Within rev-vdW-DF2, the reaction CH3CHCH3* → CH3CHCH2* + H* on Al-terminated γ-TiAl(110) (remark: not checked against measurements) is found to have a reaction energy with each species adsorbed separately of 0.02 eV.
one Nb atom on a free-standing pristine PtSe₂ monolayer with the octahedral 1T structure (adsorbed state, 48-atom supercell of the sheet) was studied in HSE06+rVV10 on r2SCAN+rVV10 geometries, where its E_HOMO vs. vacuum level on the side with the atom equals -5.34 eV and its LUMO energy relative to the vacuum level on the atom's side equals -4.55 eV.